Q: What does HSE06 give for a manganese atom occupying a gallium lattice site in ZnGaInO4 (P2/m, #10) (cation-ordered structure, total magnetic moment 3 μB for q = +1 and 4 μB for q = 0) (remark: such values missed their lab check)?
A: The Franck–Condon relaxation energy in charge state +1 after a vertical transition from charge state 0 is 1.14 eV, the HR factor, q = +1, starting at the q = 0 geometry is 31, the energy of the effective phonon mode at charge +1, 1D configuration coordinate for the +1/0 transition is 32 meV, the Franck–Condon relaxation energy in charge state 0 after a vertical transition from charge state +1 is 1.36 eV, the HR factor, q = 0, starting at the q = +1 geometry is 38 and the energy of the effective phonon mode at charge 0, 1D configuration coordinate for the +1/0 transition is 32 meV.

Task: estimate the HSE06 result for a gallium-on-nitrogen antisite in wurtzite GaN (overall spin moment 0 μB when the defect charge is +4, 1 μB when it is +3) (remark: one charge is never the lowest (negative U); such values missed their lab check).
Answer: Franck–Condon relaxation energy in charge state +4 after a vertical transition from charge state +3 0.68 eV, HR factor, q = +4, starting at the q = +3 geometry 26, energy of the effective phonon mode at charge +4, 1D configuration coordinate for the +4/+3 transition 22 meV, Franck–Condon relaxation energy in charge state +3 after a vertical transition from charge state +4 0.76 eV, HR factor, q = +3, starting at the q = +4 geometry 25 and energy of the effective phonon mode at charge +3, 1D configuration coordinate for the +4/+3 transition 26 meV

Task: estimate the DD-r²SCAN result for Ti on Si's site in diamond cubic Si (Fd-3m) (net spin 0 μB at charge 0 and 1 μB at charge -1) (remark: such values missed their lab check).
Answer: Franck–Condon relaxation energy in charge state 0 after a vertical transition from charge state -1 0.03 eV, HR factor, q = 0, starting at the q = -1 geometry 1.1, energy of the effective phonon mode at charge 0, 1D configuration coordinate for the 0/-1 transition 26 meV, Franck–Condon relaxation energy in charge state -1 after a vertical transition from charge state 0 0.03 eV, HR factor, q = -1, starting at the q = 0 geometry 1.1 and energy of the effective phonon mode at charge -1, 1D configuration coordinate for the 0/-1 transition 26 meV

Q: What does HSE06 give for iron in an interstitial position in quartz (SiO2) (P3_221, #154) (net spin moment: 3 μB for charge +1, 4 μB for charge 0, metastable defect configuration for charge +1) (remark: such values missed their lab check)?
A: The Franck–Condon relaxation energy in charge state +1 after a vertical transition from charge state 0 is 3.52 eV.